DFT results

A (100)-oriented surface of monoclinic In6Al intermetallic [C2/m] (11.7 Å thick) was studied in DFT-PBE, where its WF equals 3.85 eV.

orthorhombic In2GaAsSb2 (010) [Imm2] (13.5 Å thick) was studied in DFT-PBE, where its WF equals 4.49 eV.

Within DFT-PBEsol, a (100)-oriented surface of orthorhombic ZrVP (zirconium vanadium phosphide) [Pnma] (9.8 Å thick) is found to have a WF of 4.65 eV.

Within DFT-PBE, the (110) surface of LiMg2Ag [Fm-3m] (7.1 Å film) is found to have a WF of 3.76 eV.

FeB-type hafnium monosilicide (100) [Pnma] (10.3 Å thick) was studied in r²SCAN+rVV10, where its WF equals 2.83 eV.

tetragonal dinickel boride (101) [I4/mcm] (4.8 Å thick) was studied in DFT-PBE, where its WF equals 4.96 eV.

A (111)-oriented surface of cubic TiGa3 intermetallic [Pm-3m] (6.8 Å thick) was studied in r²SCAN+SOC, where its WF equals 4.50 eV.

Within DFT (r2SCAN), a (001)-oriented surface of monoclinic FeNi2 intermetallic [P2/m] (12.1 Å thick) is found to have a WF of 5.06 eV.